Calculated properties

crystal, symmetry, case, theory, remark, result
monoclinic HfO2, -, "Re dopant on a Hf site (Re_Hf), charge +2, spin 1/2, about C1 symmetry, nucleus: Hf with 7 O at 2.02 to 2.26 Å, 3.33 Å from the atom with the most spin", PBEsol on HSE06 geometries, -, N↑ − N↓ in the atom's Voronoi cell 0.002 electrons
MoO2I2 on Zn-precovered Mo(110) (14.3 Zn/nm²), -, cell cross-section 1.12 nm^2, optB88-vdW//rev-vdW-DF2, the same calculation in rev-vdW-DF2 missed its lab check on clean surfaces; an adsorbed state may be short-lived; it may split as it lands, Ead (negative = bound) -1.72 eV; ΔE_ads relative to the clean surface (positive = weaker adsorption) 4.42 eV
uncovered (110) face of tungsten, -, "surface W atom (bonded to 10 W, and to Se of the adsorbate; level with the adsorbate-free surface's top heavy atom; one of 3 alike) beside reacted H2Se (split into Se (on W) and 2 × H (on W)), 0.88 nm⁻² coverage", r²SCAN on r²SCAN+rVV10 geometries, other products may be lower, "net Bader charge of the tungsten atom in the ground state 0.11 e; Bader charge on core-ionised W, counting the hole's positive charge -0.48 e; range of initial-state W 4f7/2 core-level shifts among like atoms (max − min) 0.11 eV"
GaN, -, "complex formed by a Ca dopant on a Ga site and a Mn dopant on a Ga site (Ca_Ga–Mn_Ga), spin magnetic moments of 2 and 3 μB in charge states +1 and 0, respectively", DD-r²SCAN, such values missed their lab check, "vertical transition energy for radiative electron capture, initial charge state +1 1.93 eV; vertical photoionization energy for electron emission from charge state 0 3.32 eV; vertical emission energy for radiative hole capture at charge state 0 0.37 eV; optical ionization energy (vertical) for hole detrapping from charge +1 1.76 eV"
interstitial H near the Si(001)/Al2O3 interface, -, "1.0 Å into the a-Al2O3 layer from interface 2 with the lower (001) face of Si, bonds to 1 O when charged +1, to 1 Si when charged -1", HISS, one site in one model; one charge is only metastable; its rebonding leaves an atom further out short of a bond; its depth differs with its charge; the same calculation in HSE06 missed its lab check, "ε(0/-1) − E_VBM, Si -0.18 eV"
α-AlF3(01-12) with one added AlF3 unit, -, "reaction Al* + 3 F* + 2 Hdmae(g) → AlF(dmae)2(g) + 2 HF(g) (dmae = 2-dimethylaminoethoxide) at the added Al atom (originally bonded to 5 F), 1.92 nm² cell", r²SCAN+rVV10, this method missed its lab check on which materials etch, overall reaction energy per atom removed 2.43 eV
"surface reaction of adsorbed Al(CH3)2Cl2 with adsorbed Cu, giving adsorbed Al(CH3)Cl2 and Cu(CH3), on the mixed Al/Cu-terminated (101) face of θ-CuAl2", -, -, r²SCAN+rVV10//rev-vdW-DF2, "the same calculation in rev-vdW-DF2 missed its lab check; a lower path, on which other bonds change too, may exist", activation energy Ea (reference: reactants adsorbed separately) 1.30 eV
single F atom on free-standing single-layer 1H-WSe2 with a monovacancy in the upper Se plane, -, at the transition state for permeation, rev-vdW-DF2 on r²SCAN+rVV10 geometries, bonds of the sheet break open, M_tot (spin) 1 μB
amorphous InGaZnO4 with 6.9 OH per nm², -, "band of the bend of OH bonded to two Zn (mixed with the bend of OH bonded to Ga and In; the lower in wavenumber of 2 such; one mode per cell) at the reacting site after the step O-SiH2(NEt2)* + H2O → O-SiH2(OH)* + HNEt2 (earlier: SiH2(NEt2)2 binds at O-H and loses NEt2 as HNEt2), 1.2 nm² cell", PBEsol, "such values missed their lab check in r2SCAN+rVV10; one small patch, and a learned potential made the glass; the product may have lower forms", harmonic vibrational frequency 729 1/cm
"H-terminated Ge(110) surface, one H atop each top Ge atom, after Cl substitution of 0.7 H nm⁻²", -, "reaction H(surface) + HCl(g) → Cl(surface) + H2(g), 1.36 nm^2 surface supercell", RPBE//r²SCAN+rVV10, r2SCAN+rVV10 missed its lab check on metals, average reaction energy from zero to this coverage -0.52 eV
"O interstitial at the a-SiO2/a-InGaZnO4 interface, structural model 2", -, "within amorphous InGaZnO4, 5.2 Å off interface 2, attached to 1 O in charge state q = +2, to 1 Si and 2 Zn in charge state q = -2", HISS, one site in one model; the defect moves or rebonds away from this site; its depth differs with its charge; the same calculation in HSE06 missed its lab check, "effective electron correlation energy, U_eff, of the defect in charge state +1 0.74 eV; effective electron correlation energy, U_eff, of the defect in charge state 0 0.51 eV; effective electron correlation energy, U_eff, of the defect in charge state -1 -0.15 eV"
α-cristobalite SiO2(101) surface with 4.9 single silanol groups/nm², -, "reaction O-GaMe2* + glycol → O-GaMe(OCH2CH2OH)* + CH4 (co-reactant's ligand exchange; following O-H* + GaMe3 → O-GaMe2* + CH4; the grafted Ga is bonded to one O and one OH of the surface), slab area 1.63 nm² per cell", transition-state theory on r²SCAN+rVV10, this method missed its lab check on barriers, base-10 logarithm of the forward reaction rate constant (s⁻¹) from the adsorbed complex at 100 °C -2.5; base-10 logarithm of the forward reaction rate constant (s⁻¹) from the adsorbed complex at 200 °C 0.5; base-10 logarithm of the forward reaction rate constant (s⁻¹) from the adsorbed complex at 300 °C 2.6; base-10 logarithm of the forward reaction rate constant (s⁻¹) from the adsorbed complex at 400 °C 4.0
unpassivated Rh(111) surface, -, "reaction Cl* + SiMe3* → SiMe3Cl (ligand's removal by a reducing agent's fragment; following SiMe3Cl → SiMe3* + Cl*; the grafted Si is bonded to one Rh of the surface), periodic surface cell, 0.99 nm²", transition-state theory on RPBE//r²SCAN+rVV10, not checked against measurements; its electronic state is in doubt; r2SCAN+rVV10's magnetism here may be an artefact, log10 of the rate constant in s⁻¹ at 100 °C -7.2; log10 of the rate constant in s⁻¹ at 200 °C -3.0; log10 of the rate constant in s⁻¹ at 300 °C -0.2; log10 of the rate constant in s⁻¹ at 400 °C 1.7
MoO2Cl2 adsorbed on Si-terminated tetragonal MoSi2(112) precovered with 4.8 Cl per nm², -, 1.24 nm² cell, RPBE//rev-vdW-DF2, "the same calculation in rev-vdW-DF2 missed its lab check on clean surfaces; the surface itself rearranges; the layer rearranges into a higher form than its reference, and a lower one may exist; an adsorbed state may be short-lived", ΔE_ads relative to the clean surface (positive = weaker adsorption) 1.67 eV
the gas-phase ion-pair formation e⁻ + Ru(CO)4(py) → Ru(CO)4⁻ + pyridine⁺ + e⁻, -, py: pyridine, PBE0-D3(BJ)//ωB97X-D3(BJ), not checked against measurements, thermochemical threshold Eth(0 K) 8.08 eV
transition state for the gas-phase protolysis reaction InF3 + PH3 → In(PH2)F2 + HF, -, singlet pathway, ωB97X-D3(BJ), -, length of the In-F bond being cleaved 2.16 Å; Mayer bond index of the breaking In···F bond 0.42; length of the H-P bond being cleaved 1.62 Å; Mayer bond index of the breaking H···P bond 0.60; distance between the In and P atoms of the bond being made 2.49 Å; MBO(In···P) for the bond being formed 0.78
cubic InP, "F-43m, #216", "cadmium on the indium sublattice at the In-core 90° Shockley partial dislocation, Burgers vector 1/6⟨112⟩, line along ⟨110⟩, glide plane (111), core structure: glide set, with the double-period reconstruction, one defect per 16.7 Å of line", dielectric-dependent r²SCAN hybrid on r²SCAN geometries, "the same calculation in r2SCAN missed its lab check in Si; includes the potential of a charged line, which depends on the cell", "defect–dislocation binding energy (>0 attractive), Fermi level 64% up the band gap, core charge +1, bulk charge -1 0.48 eV"
"aqueous conversion of [Ge(C2O4)(H2O)] (distorted trigonal pyramidal, singlet, ligand bound by 2 carboxyl O) to [Ge(C2O4)(H2O)2] (seesaw, singlet, ligand bound by 2 carboxyl O)", -, "balanced by liquid water; ligand, in any protonation state: oxalate", PBE0-D3(BJ)/SMD//B3LYP-D4 with no outer waters, not checked against measurements, ΔG° at 25 °C 8.3 kJ mol⁻¹
reaction TiCp(NH)Cl3* → TiCpCl3* + NH* on N/Ti-terminated TiN(100), -, -, harmonic transition-state theory on rev-vdW-DF2, "this method missed its lab check on barriers; an adsorbed state has a lower form, perhaps behind a barrier", "log10 of the site-normalized backward rate constant in s⁻¹ at unit coverages, 300 °C 7.1"
tetragonal BaTiO3, P4mm, "interstitial Mn, with the pure elements as reservoirs", r²SCAN with HSE06 band edges, the perfect host is probably unstable at 0 K; a lower state may be missing; not checked against measurements, formation energy for EF in the middle of the band gap -0.57 eV; preferred defect charge q with the electron chemical potential at mid-gap 3 e
orthorhombic PbZrO3, -, "Cr dopant on a Pb site (Cr_Pb), 4g Wyckoff position, first coordination shell of 4 oxygen atoms at an average distance of 2.50 Å", r²SCAN with HSE06 band edges, a charge may not be stable; the carriers may be the host's own; a further charge may be stable; this method missed its lab check, max. stable charge state q 4 e
oxygen vacancy near the interface of (1-100)-oriented GaN with SiO2, -, "a-SiO2 side, 0.7 Å from interface 1, local coordination 1 Ga + 1 Si", HSE06, one site in one model; this method missed its lab check; includes rebonding, "Franck–Condon (vertical) charge transition level, +1 → +2, above the GaN valence band edge 1.05 eV; ΔQ between the relaxed geometries of charge states +2 and +1 12.8 amu^½ Å"
"SiCN etching by aqueous OH⁻ plus N(CH3)4⁺ (cluster Si(CH3)2(NH2)-NHSiH3, Si-N bond broken)", -, "associative reaction path, 1 M etchant as a preformed complex, 3 added explicit waters", ωB97M-V/SMD//B3LYP-D4, this method missed its lab check, "electronic energy of the reactant complex relative to the isolated reactants -49.8 kJ mol⁻¹; electronic energy of transition state 1 (silicon–oxygen bond formation) referenced to the infinitely separated reactants -11.5 kJ mol⁻¹; electronic energy of the intermediate (IM, adduct) relative to the separated-reactant asymptote -19.4 kJ mol⁻¹; electronic energy of the second transition state (Si–N bond breaking with hydrogen transfer) with respect to the isolated reactants 8.8 kJ mol⁻¹; electronic energy ΔE of the product complex referenced to the free reactants -93.1 kJ mol⁻¹"
gas-phase abstraction Co(EtCp)2 + CH3 → Co(cyclo[C(CHCH3)CHCHCHCH])(EtCp) + CH4, -, -, PBE0-D3(BJ)//ωB97X-D3(BJ), the same calculation in ωB97M-V missed its lab check on transition metals' reaction enthalpies, enthalpy of reaction at 298 K -85.1 kJ mol⁻¹